Calculated properties

amorphous indium gallium oxide with an atomic In:Ga ratio of 2:1, In atom (bonded to 6 O; 3.63 Å from the defect) at interstitial H (charge +1; as a hydroxyl; nearest metals Ga at 2.4 Å, In at 2.4 Å, Ga at 2.6 Å, Ga at 2.6 Å and In at 2.8 Å) by r²SCAN (remark: such values missed their lab check, which had only other elements; a learned potential made the glass; includes a lasting rearrangement of the glass) → C_Q (e²qQ/h) of ¹¹⁵In 194 MHz, ηQ 0.69
amorphous oxide with a metal composition of In:Ga:Zn = 2:1:3, In atom (bonded to 5 O; 2.84 Å from the defect) at interstitial H (charge -1; as a hydroxyl; nearest metals In at 2.5 Å, Zn at 2.7 Å, In at 2.8 Å, In at 2.8 Å and In at 3.1 Å) by LAK on r2SCAN geometries (remark: such values missed their lab check, which had only other elements; a learned potential made the glass; it may ionize in a larger cell; metals trap two of the electrons, and in HSE06 such forms are almost never as stable as charge +1; includes a lasting rearrangement of the glass) → C_Q (e²qQ/h) of ¹¹⁵In 135 MHz
amorphous oxide with a metal composition of In:Ga:Zn = 2:1:2, In atom (bonded to 5 O; 2.67 Å from the defect) at interstitial H (charge -1; as H on metal; nearest metals Zn at 1.5 Å, Zn at 1.9 Å, Zn at 2.3 Å, In at 2.7 Å and Zn at 3.3 Å) by HSE06 on r2SCAN geometries (remark: such values missed their lab check, which had only other elements; a learned potential made the glass; usually not the lowest form at this charge; includes a lasting rearrangement of the glass) → C_Q (e²qQ/h) of ¹¹⁵In -327 MHz
amorphous oxide with a metal composition of In:Ga:Zn = 1:1:2, In atom (bonded to 5 O; 3.90 Å from the defect) at an O vacancy (charge +2; the missing O was bonded to 2 In and 2 Zn; nearest metals In at 2.0 Å, Zn at 2.4 Å, In at 2.5 Å, Zn at 3.2 Å and Zn at 3.3 Å) by HSE06 on r2SCAN geometries (remark: such values missed their lab check, which had only other elements; a learned potential made the glass; includes a lasting rearrangement of the glass) → C_Q (e²qQ/h) of ¹¹⁵In -356 MHz
amorphous InGaZnO4 of low density (5.53 g/cm³), In atom (bonded to 5 O and 1 H; to 5 O without the defect; 1.92 Å from the defect) at an O vacancy holding one H (charge +1; as H on metal; the missing O was bonded to 2 In and 1 Ga; nearest metals Ga at 2.0 Å, In at 2.1 Å, In at 2.7 Å, Ga at 3.0 Å and Zn at 3.3 Å) by HSE06 on r2SCAN geometries (remark: such values missed their lab check, which had only other elements; a learned potential made the glass) → C_Q (e²qQ/h) of ¹¹⁵In 204 MHz
amorphous oxide with a metal composition of In:Ga:Zn = 4:1:1, In atom (bonded to 5 O at 2.09 to 2.21 Å), sample 1, generated by quenching, no defect introduced by HSE06 on r2SCAN geometries (remark: such values missed their lab check, which had only other elements; a learned potential made the glass) → C_Q (e²qQ/h) of ¹¹⁵In 132 MHz
amorphous indium zinc oxide with an atomic In:Zn ratio of 5:1, In atom (bonded to 5 O; 3.94 Å from the defect) at interstitial H (charge +1; as a hydroxyl; nearest metals In at 2.4 Å, In at 2.5 Å, In at 2.6 Å, In at 2.8 Å and In at 3.3 Å) by LAK on r2SCAN geometries (remark: such values missed their lab check, which had only other elements; a learned potential made the glass) → C_Q (e²qQ/h) of ¹¹⁵In 83 MHz
amorphous oxide with a metal composition of In:Ga:Zn = 3:1:1, In atom (bonded to 6 O at 2.03 to 2.36 Å), sample 2, generated by quenching, no defect introduced by r2SCAN with semicore states (remark: such values missed their lab check, which had only other elements; a learned potential made the glass) → C_Q (e²qQ/h) of ¹¹⁵In -362 MHz
amorphous oxide with a metal composition of In:Ga:Zn = 1:3:2, In atom (bonded to 6 O; 2.32 Å from the defect) at an O vacancy (charge +2; the missing O was bonded to 1 In and 3 Ga; nearest metals Ga at 2.2 Å, In at 2.3 Å, Ga at 2.5 Å, Ga at 2.6 Å and Ga at 3.0 Å) by HSE06 on r2SCAN geometries (remark: such values missed their lab check, which had only other elements; a learned potential made the glass) → C_Q (e²qQ/h) of ¹¹⁵In -82 MHz
amorphous oxide with a metal composition of In:Ga:Zn = 4:2:3, In atom (bonded to 6 O; 3.50 Å from the defect) at an O vacancy (charge 0; the missing O was bonded to 2 In and 1 Ga; nearest metals Ga at 1.6 Å, In at 1.8 Å, In at 1.9 Å, In at 3.1 Å and Ga at 3.3 Å) by HSE06 on r2SCAN geometries (remark: such values missed their lab check, which had only other elements; a learned potential made the glass) → C_Q (e²qQ/h) of ¹¹⁵In 114 MHz
In2O3 (amorphous), In atom (bonded to 6 O; 3.97 Å from the defect) at an O vacancy holding two H (charge 0; as two H on metals; the missing O was bonded to 4 In; nearest metals In at 2.0 Å, In at 2.2 Å, In at 2.3 Å, In at 2.6 Å and In at 3.7 Å) by LAK on r2SCAN geometries (remark: such values missed their lab check, which had only other elements; a learned potential made the glass) → C_Q (e²qQ/h) of ¹¹⁵In -115 MHz
amorphous oxide with a metal composition of In:Ga:Zn = 2:1:1, In atom (bonded to 5 O at 2.05 to 2.18 Å), sample 3, generated by quenching, no defect introduced by r2SCAN with semicore states (remark: such values missed their lab check, which had only other elements; a learned potential made the glass) → C_Q (e²qQ/h) of ¹¹⁵In -261 MHz
amorphous indium zinc oxide with an atomic In:Zn ratio of 1:2, In atom (bonded to 6 O; 3.54 Å from the defect) at an O vacancy holding two H (charge +2; as one H on metal and a hydroxyl; the missing O was bonded to 2 In and 2 Zn; nearest metals Zn at 2.0 Å, In at 2.1 Å, In at 2.6 Å, Zn at 3.0 Å and Zn at 3.0 Å) by HSE06 on r2SCAN geometries (remark: such values missed their lab check, which had only other elements; a learned potential made the glass) → C_Q (e²qQ/h) of ¹¹⁵In 116 MHz
amorphous oxide with a metal composition of In:Ga:Zn = 3:2:1, In atom (bonded to 6 O; 3.67 Å from the defect) at an O vacancy holding one H (charge +1; as H on metal; the missing O was bonded to 2 In, 1 Ga and 1 Zn; nearest metals Ga at 1.9 Å, Zn at 2.5 Å, In at 2.7 Å, In at 3.1 Å and In at 3.6 Å) by r²SCAN (remark: such values missed their lab check, which had only other elements; a learned potential made the glass) → C_Q (e²qQ/h) of ¹¹⁵In 199 MHz, ηQ 0.52
amorphous oxide with a metal composition of In:Ga:Zn = 5:1:3, In atom (bonded to 6 O; 2.59 Å from the defect) at interstitial H (charge -1; as a hydroxyl; nearest metals Zn at 2.4 Å, Ga at 2.5 Å, In at 2.6 Å, In at 2.7 Å and In at 2.8 Å) by r²SCAN (remark: such values missed their lab check, which had only other elements; a learned potential made the glass; metals trap two of the electrons, and in HSE06 such forms are almost never as stable as charge +1) → C_Q (e²qQ/h) of ¹¹⁵In 186 MHz, ηQ 0.43
amorphous oxide with a metal composition of In:Ga:Zn = 3:1:2, In atom (bonded to 5 O; to 6 O without the defect; 2.41 Å from the defect) at interstitial H (charge -1; as a hydroxyl; nearest metals In at 2.3 Å, In at 2.4 Å, In at 2.4 Å, In at 2.8 Å and In at 2.9 Å) by r²SCAN (remark: such values missed their lab check, which had only other elements; a learned potential made the glass; it may ionize in a larger cell; metals trap two of the electrons, and in HSE06 such forms are almost never as stable as charge +1) → C_Q (e²qQ/h) of ¹¹⁵In 215 MHz, ηQ 0.85
amorphous oxide with a metal composition of In:Ga:Zn = 1:3:6, In atom (bonded to 5 O; to 6 O without the defect; 2.43 Å from the defect) at an O vacancy (charge +2; the missing O was bonded to 1 In and 3 Zn; nearest metals Zn at 2.2 Å, In at 2.4 Å, Zn at 2.8 Å, Ga at 3.0 Å and Zn at 3.0 Å) by LAK on r2SCAN geometries (remark: such values missed their lab check, which had only other elements; a learned potential made the glass) → C_Q (e²qQ/h) of ¹¹⁵In 146 MHz
amorphous In-Ga-Zn oxide (In:Ga:Zn = 5:1:6), In atom (with a share of the trapped electrons; neighbours O at 2.15, 2.21, 2.24 and 2.26 Å; nearest metal Zn at 2.72 Å; 4.64 Å from the defect) at an O vacancy holding one H (charge -1; as H on metal; the missing O was bonded to 1 In, 1 Ga and 2 Zn; nearest metals Zn at 1.9 Å, Ga at 1.9 Å, In at 2.2 Å, Zn at 2.3 Å and Zn at 3.4 Å) by HSE06 on r2SCAN geometries (remark: such values missed their lab check, which had only other elements; a learned potential made the glass; it may ionize in a larger cell; metals trap two of the electrons, and in HSE06 such forms are almost never as stable as charge +1) → C_Q (e²qQ/h) of ¹¹⁵In -132 MHz, ηQ 0.65
amorphous indium zinc oxide with an atomic In:Zn ratio of 1:3, In atom (bonded to 5 O at 2.09 to 2.16 Å), sample 2, generated by quenching, no defect introduced by r2SCAN with semicore states (remark: such values missed their lab check, which had only other elements; a learned potential made the glass) → C_Q (e²qQ/h) of ¹¹⁵In 154 MHz
amorphous In-Zn oxide (In:Zn = 2:1), In atom (bonded to 5 O at 2.06 to 2.28 Å), defect-free, quenched sample 1 by HSE06 on r2SCAN geometries (remark: such values missed their lab check, which had only other elements; a learned potential made the glass) → C_Q (e²qQ/h) of ¹¹⁵In -271 MHz
amorphous oxide with a metal composition of In:Ga:Zn = 10:1:1, In atom (bonded to 6 O; 3.91 Å from the defect) at an O vacancy (charge +2; the missing O was bonded to 2 In and 1 Ga; nearest metals In at 2.0 Å, In at 2.2 Å, Ga at 2.3 Å, In at 3.6 Å and Zn at 3.8 Å) by LAK on r2SCAN geometries (remark: such values missed their lab check, which had only other elements; a learned potential made the glass; includes a lasting rearrangement of the glass) → C_Q (e²qQ/h) of ¹¹⁵In -334 MHz
amorphous indium gallium oxide with an atomic In:Ga ratio of 3:1, In atom (bonded to 5 O at 2.14 to 2.18 Å), sample 1, generated by quenching, no defect introduced by r²SCAN (remark: such values missed their lab check, which had only other elements; a learned potential made the glass) → C_Q (e²qQ/h) of ¹¹⁵In 227 MHz, ηQ 0.50
amorphous In-Ga-Zn oxide (In:Ga:Zn = 2:3:1), In atom (bonded to 5 O; to 6 O without the defect; 2.33 Å from the defect) at an O vacancy (charge 0; the missing O was bonded to 2 In and 1 Ga; nearest metals In at 2.2 Å, In at 2.3 Å, Ga at 2.9 Å, In at 3.0 Å and Zn at 3.4 Å) by r²SCAN (remark: such values missed their lab check, which had only other elements; a learned potential made the glass; it may ionize in a larger cell; the sign means little, as η is near 1) → C_Q (e²qQ/h) of ¹¹⁵In 365 MHz, ηQ 0.95
amorphous oxide with a metal composition of In:Ga:Zn = 2:2:1, In atom (neighbours O at 2.12, 2.16, 2.16 and 2.18 Å; H at 1.75 Å; nearest metal Ga at 3.24 Å; 1.75 Å from the defect) at interstitial H (charge -1; as H on metal; nearest metals In at 1.7 Å, Ga at 2.5 Å, Ga at 2.6 Å, Zn at 3.2 Å and Ga at 3.3 Å) by LAK on r2SCAN geometries (remark: such values missed their lab check, which had only other elements; a learned potential made the glass; usually not the lowest form at this charge; includes a lasting rearrangement of the glass) → C_Q (e²qQ/h) of ¹¹⁵In -374 MHz, ηQ 0.37
amorphous oxide with a metal composition of In:Ga:Zn = 1:2:1, In atom (bonded to 6 O; 3.43 Å from the defect) at interstitial H (charge -1; as H on metal; nearest metals Zn at 1.7 Å, In at 2.0 Å, In at 2.6 Å, Zn at 3.0 Å and Ga at 3.1 Å) by HSE06 on r2SCAN geometries (remark: such values missed their lab check, which had only other elements; a learned potential made the glass; usually not the lowest form at this charge) → C_Q (e²qQ/h) of ¹¹⁵In -283 MHz